Crystal	Space group	System	Functional	Remark	Result
AgAu4Cu3Sc4	I4mm	-	DFT-PBEsol	-	average volume per atom 16.7 Å³ per atom
AgGa3Sr2	P-6m2	-	SevenNet-0 (machine-learned potential)	-	bulk modulus B0 32 GPa
As4BeCdGe2	I-4	-	B1WC	-	calculated smallest direct gap 1.108 eV
KRhSe2	R3m	(0001) plane strained biaxially by +3%	HSE12	-	lowest optical phonon frequency at Γ (imaginary shown as negative) 95.49 cm-1
Al4Pd5Sc	P4/mmm	-	DFT-r2SCAN	-	basal-plane ρe-ph at 300 K 11.50 μΩ·cm; phonon-limited electrical resistivity ρc at 300 K 18.30 μΩ·cm; electron-phonon mass enhancement parameter λ 0.512; electron MFP at 300 K 9.569 nm
Ba2O5Tl2	Ima2	(001) plane strained biaxially by -2.4%	DFT-PBEsol	-	lowest optical phonon frequency at Γ (imaginary shown as negative) -106.0 cm-1
AgInMnTe3	P1	-	PBEsol+DMFT	-	calculated E_gap 0.70 eV
HgPbSTe	Cm	-	r2SCAN0	-	calculated E_gap 1.46 eV
AlBr6Cs2Na	Fm-3m	-	DFT-PBEsol	-	Poisson's ratio from the Hill-averaged bulk and shear moduli 0.263; longitudinal sound speed in the polycrystalline material 2.836 km/s; transverse sound velocity vt of the polycrystalline aggregate 1.609 km/s; θD from elastic constants 168.7 K
AsO2Sc2	I4/mmm	-	DFT-PBEsol	-	a-axis length 3.526 angstrom; cell length c 11.93 angstrom; density 4.406 g/cm^3; mean nearest-neighbour (NN) spacing 2.268 angstrom
BiNbO4	Pbcn	-	PET-OMat-S (machine-learned potential)	-	lowest optical phonon frequency at Γ (imaginary shown as negative) 32.31 cm-1
KRhTe2	P-3m1	-	DFT-r2SCAN	-	me* 0.28 m_e
Sc2InAlN4	Pm	-	MS2	-	calculated smallest direct gap 2.211 eV
BGaNSb	P3m1	(0001) plane strained biaxially by +1.2%	DFT-r2SCAN	doubtful	directionally averaged bare plasma frequency 2.671 eV; ab-plane unscreened plasma frequency 2.993 eV; Drude plasma frequency for light polarized along c 1.869 eV; ρ0 × λ (∥ c) 85.13 10⁻¹⁶ Ω m²
ordered In0.5Al0.5Sb	P3m1	-2.25% (0001) biaxial strain, out-of-plane dimension fixed	GW (G₀W₀@PBEsol)	-	calculated E_gap 1.05 eV
Hf2Se4TaTe2	C2/m	-	rev-vdW-DF2	-	average volume per atom 26.4 Å³ per atom
Be2HgZnS4	Cm	-	SevenNet-l3i5 (machine-learned potential)	-	average volume per atom 18.7 Å³ per atom
ordered Hf0.75Ti0.25C	Cmmm	-	DFT (LDA)	-	near-Fermi-level density of states (DOS, window half-width ≈ 0.2 eV) 0.146 states/eV per atom
SrMg2NSb	P4/mmm	-	DFT-HSE06	doubtful: it includes the strain energy of another functional's geometry	alloy formation enthalpy from the Pm-3m parent compounds Sr3NSb and Mg3NSb 121.6 meV/atom
Ca3Nb2O8	C2/m	-	DFT-HSE06	-	calculated smallest direct gap 5.972 eV
NaLiNb2O6	R3	-	r2SCAN+D3(BJ)-ATM	-	relative permittivity εr (electronic contribution, averaged over directions) 3.964; n_avg (long-wavelength limit, mean over directions) 1.991; optical birefringence (extraordinary minus ordinary) -0.388
FeNaO3	R-3c	using the NaRuO3 cell parameters	DFT-PBEsol	-	magnetic moment 0.00 μB/atom
Co2AuCu	P4/mmm	-	DFT-r2SCAN	-	density 12.16 g/cm^3; mean nearest-neighbour (NN) spacing 2.559 angstrom; a-axis length 3.620 angstrom; cell length c 3.944 angstrom; mean distance d_avg of the 12 nearest atoms from the Co site 2.638 angstrom
BrI2Li3	Imm2	-	DFT-PBEsol	-	average volume per atom 29.2 Å³ per atom